Simulation summary

compound & case & method & remark & result \\
\hline
wurtzite-type ZnO with cadmium substituted on 8.33% of the cation sites & (0001) film at -3% biaxial strain, one quasi-random Zn44Cd4O48 cell & r2SCAN+rVV10 & the same calculation in HSE06 missed its lab check & calculated band gap (counting any defect levels) 0.99 eV \\
periodic (101) heterostructure of rutile-structured TiO$_{2}$ and ZrO$_{2}$ & 3 and 1 cation planes in turn, stress-free, space group P21/c & GGA-PBEsol & not checked against measurements; the rutile cell can't hold a distortion that may lower it & calculated band gap 2.05 eV \\